First-principles data

Within r2SCAN+rVV10, La-substituted SrTiO₃ perovskite (2 La replacing Sr, 1 Sr vacancy, 4-f.u. cell) (lowest arrangement found, stress-free, space group Amm2) (remark: not checked against measurements) is found to have an effective number of nearest neighbors around Sr of 10.9, a greatest distance of any Sr atom from its ideal site of 0.06 Å, a mean distance between titanium and its coordinating neighbours of 1.944 Å, a shortest nearest-neighbour bond length at Ti sites of 1.876 Å, an effective number of nearest neighbors around Ti of 5.8 and a greatest distance of any Ti atom from its ideal site of 0.09 Å.

Na-Y co-doped wurtzite ZnO with 4.17% Na and 4.17% Y on the cation sites (stress-free, one quasi-random Zn44Na2Y2O48 cell, single domain) was studied in DFT-r2SCAN (remark: not checked against measurements), where its elastic modulus C11 equals 194 GPa, its elastic modulus C12 equals 122 GPa, its elastic modulus C13 equals 108 GPa, its elastic modulus C33 equals 185 GPa and its elastic modulus C44 equals 36 GPa.

Within DFT-PBEsol, the band of the antisymmetric C-H stretch of CH3 bonded to Si (2 modes per cell) at the reacting site after the step N-H* + SiMe2(NMe2)2 → N-SiMe(NMe2)2* + CH4 on β-Si₃N₄(0001) with 6.0 NH₂/nm² and 6.0 NH/nm² (1.5 nm² cell) (remark: not checked against measurements; the product may have lower forms; rough, from few k-points) is found to have an in-plane infrared intensity Ix + Iy per cell of 14 km/mol.

Within DFT-r2SCAN, an O atom (bonded to 1 In and 3 Zn; 3.31 Å from the defect) at an O vacancy holding one H (charge +1; as H on metal; the missing O was bonded to 4 Zn; nearest metals Zn at 2.0 Å, Zn at 2.0 Å, Zn at 2.0 Å, Zn at 3.0 Å and Zn at 3.4 Å) in amorphous In-Ga-Zn oxide (In:Ga:Zn = 1:1:4) (remark: such values missed their lab check; a learned potential made the glass) is found to have a ¹⁷O quadrupole coupling constant (C_Q) of -1.66 MHz and an asymmetry parameter of the nuclear quadrupole interaction of 0.63.

Zn on Sn's site in rutile SnO2 (P42/mnm) (charge -2, no free-carrier scattering, averaged over directions) was studied in r2SCAN + T-matrix and Boltzmann transport (remark: this method missed its lab check on dopants that give free carriers; the defect's scattering is probably a little low; the change in the bonds probably reaches beyond the atoms calculated), where its lattice contribution to the thermal conductivity at 300 K with 1 × 10¹⁷ defects per cm³ equals 47.1 W/(m·K), its κph (T = 300 K, n_def = 1 × 10¹⁸ cm⁻³) equals 47.0 W/(m·K), its phononic thermal conductivity at 300 K with 1 × 10¹⁹ defects per cubic centimetre equals 46.1 W/(m·K), its lattice thermal conductivity κL (300 K, 1e20 defects/cm³) equals 39.2 W/(m·K) and its phonon thermal conductivity at 300 K and a defect density of 1 × 10²¹ cm⁻³ equals 20.8 W/(m·K).

Within transition-state theory on r2SCAN+rVV10, the reaction [C2F3O2]* + Ru(EtCp)2 → EtCp* + [C2F3O2]Ru(EtCp)* (Ru(EtCp)2 = bis(ethylcyclopentadienyl)ruthenium) at a full inhibitor layer of CF3COOH (bound by CF3COOH → C2O2F3* + ½ H2; 6.3 per nm²), less one molecule per cell, on bare Ru(0001) (1.57 nm² cell, gas at 10 Pa) (remark: not checked against measurements; from a constrained structure, not a true saddle; the final products' energy is unknown; with estimated vibrations) is found to have a log10 of the net turnover frequency in s⁻¹ at 150 °C, neglecting competing reactions of -49.5, a log10 of the net turnover frequency in s⁻¹ at 250 °C, neglecting competing reactions of -40.4 and a log10 of the net turnover frequency in s⁻¹ at 350 °C, neglecting competing reactions of -34.1.

Within PBEsol ΔSCF on r2SCAN+rVV10 geometries, a Cl atom (bonded to 3 Mo of the surface; one of 2 alike) of the adsorbed product of the step WCl4* → WCl3* + Cl* (earlier: WCl5 dissociates at its bond to Cl) on adsorbate-free Mo(110) (coverage 0.89 per nm²) (remark: its lab check passed, but had no case like this; the product may have lower forms) is found to have an EB(Cl 2p3/2) (EF = 0, calibrated to one experimental line) of 199.36 eV.

An unsupported (100) film with a thickness of 0.88 nm, made of cobalt monosilicide (P2₁3) (16 atomic layers, both faces Co/Si-terminated and cut 0.87 Å above the next Co/Si layer, 300 K, current along the less conductive in-plane <100> axis) was studied in PBEsol + non-self-consistent spin-orbit coupling on rescaled r2SCAN geometries (remark: not checked against measurements; functionals differ widely on its moments), where its ballistic conductance per unit width for a Fermi level shift of -0.2 eV equals 3.71 G₀/nm, its ballistic conductance per unit width for a Fermi level shift of -0.1 eV equals 3.87 G₀/nm, its ballistic conductance per unit width for a Fermi level shift of +0.1 eV equals 4.79 G₀/nm and its ballistic conductance per unit width for a Fermi level shift of +0.2 eV equals 4.00 G₀/nm.

Within rev-vdW-DF2//r2SCAN+rVV10, the reaction HfCl4 → HfCl3* + Cl* at a full inhibitor layer of 1,3-diisopropylimidazol-2-ylidene (bound by IiPr → C9H15N2* + ½ H2; 1.3 per nm²), less one molecule per cell, on clean tungsten (110) surface (1.48 nm² cell) (remark: not checked against measurements) is found to have a ΔE, separated reactants → adsorbed products of -2.50 eV.

the gas-phase reaction ScCp3 + NH3 → ScCp2(NH2) + CpH was studied in ωB97M-V//PBE0-D3(BJ) (remark: not checked against measurements), where its ΔrH(298 K) equals 16.3 kJ/mol, its reaction Gibbs energy, ΔrG, at T = 298 K and p = 1 bar equals 1 kJ/mol, its reaction Gibbs energy, ΔrG, at T = 500 K and p = 1 bar equals -9 kJ/mol and its reaction Gibbs energy, ΔrG, at T = 700 K and p = 1 bar equals -19 kJ/mol.

Within r2SCAN+rVV10, anatase TiO₂ with 4 Ti replaced by Ta and 1 Ti vacancy per 16 f.u. (lowest arrangement found, stress-free, space group P-4m2) (remark: not checked against measurements) is found to have a shortest cell length of 3.833 Å, a second-longest lattice constant of 3.833 Å, a largest unit cell length of 9.452 Å, a unit-cell volume per formula unit (V/Z) of 34.72 Å³ and a maximum atomic offset with respect to the ideal structure of 0.30 Å.

Within r2SCAN-D4//ωB97X-D3(BJ), the gas-phase dissociative electron attachment e⁻ + In(acac)3 → In(acac)2 + acac⁻ (acac: acetylacetonato) (remark: not checked against measurements) is found to have a thermodynamic threshold (T = 0 K) of 1.06 eV.

Within HISS, S on O's site in α-Al2O3 (R-3c) (net spin 0 μB at charge +4 and 1 μB at charge +3) (remark: it has rearranged away from the named sites; one charge is never the lowest (negative U); an unsure charge correction; this method missed its lab check) is found to have a trap level Et − Ev (4+/3+) of 4.37 eV and a trap depth Ec − Et (4+/3+) of 5.07 eV.

cesium-I (r2SCAN structure) was studied in HSE06 + Boltzmann transport with a constant mean free path (remark: the same calculation in r2SCAN missed its lab check), where its weak-field ordinary Hall coefficient at 295 K equals -7.65 ×10⁻¹⁰ m³/C.

the gas-phase reaction SnI4 + H2O → SnI3(OH) + HI was studied in r2SCAN-D4//PBE0-D3(BJ) (remark: not checked against measurements; the saddle lies below the separated products; the barrier from the reactants' complex may be much higher), where its one-step activation enthalpy at 298 K relative to the separated reactants equals 73.5 kJ/mol.

An O atom (in C5HF6O2; bonded to C, and to Zn of the surface) of reacted hexafluoroacetylacetone (enol) (split into C5HF6O2 (on In and Zn) and H (on O)) on bare amorphous InGaZnO4 (coverage 0.86 per nm²) was studied in PBEsol ΔSCF on r2SCAN+rVV10 geometries (remark: not checked against measurements; one small patch, and a learned potential made the glass; other products may be lower), where its core-level O 1s binding-energy shift (relative to O bonded to C in gaseous Hhfac) equals -0.77 eV.